{"compound": "ZnO (zinc oxide)", "system": "erbium-for-zinc substitution, Δμ_i = 0 for all elements, relative to the elemental phases", "method": "rev-vdW-DF2 with HSE06 band edges", "remark": "the guest's 4f shell is frozen; not checked against measurements", "ΔH_f (E_F = E_VBM + E_g/2) [eV]": -4.61, "lowest-formation-energy charge state at midgap [e]": 1}
{"compound": "AlMo3", "space_group": "No. 223", "system": "freestanding 0.75 nm (111) film, 11 atomic planes, top and bottom surfaces terminated by aluminum", "method": "r²SCAN", "remark": "this method missed its lab check on elements' work functions", "work function [eV]": 4.21}